| Compound | Symmetry | System | Theory | Remark | Surface energy [J m⁻²] |
|---|---|---|---|---|---|
| RbCaCl3 | P4/mbm | (101) surface, 8.7 Å film | LDA | doubtful: it includes the strain energy of another functional's geometry | 0.38 |